Q: What does one-shot HSE06 on r2SCAN+rVV10 orbitals and geometries give for a polar o-phase (Pca21) HfO2 (100) film with 6 layers of metal ions and vacuum on both sides (polar along c, each face carrying 3 H2O per 25 Å² surface cell) (remark: not checked against measurements; some molecules are loosely bound and turn easily; sensitive to the arrangement of H; the k-mesh can miss a band edge)?
A: The EA (bulk band edge, higher-vacuum-level surface) is 0.95 eV and the EA (bulk band edge, lower-vacuum-level surface) is 0.91 eV.

Q: What does one-shot HSE06 on r2SCAN+rVV10 orbitals and geometries give for a free-standing ZrO2 slab (parent phase: tetragonal P42/nmc, orientation: (110), cation layers: 8) (Miller indices refer to a 3.6 × 3.6 × 5.2 Å cell, 2 O per 26 Å² cell on each surface replaced by 2 F each) (remark: not checked against measurements; it may have no barrier to the lower form; only metastable; the k-mesh can miss a band edge)?
A: The electron affinity (EA) based on the bulk conduction band edge, averaged over the top and bottom surfaces is 3.13 eV.

Task: estimate the one-shot HSE06 on r2SCAN+rVV10 orbitals and geometries result for a free-standing (100) film of 6 cation layers cut from non-polar orthorhombic (Pbcn) Hf0.5Zr0.5O2 (indexed on a 4.9 × 5.7 × 5.2 Å cell, Hf and Zr in alternate planes, at -1.5% biaxial strain, bare) (remark: not checked against measurements; it may have no barrier to the lower form; only metastable; the k-mesh can miss a band edge).
Answer: EA (bulk band edge, higher-vacuum-level surface) 2.60 eV and EA (bulk band edge, lower-vacuum-level surface) 2.17 eV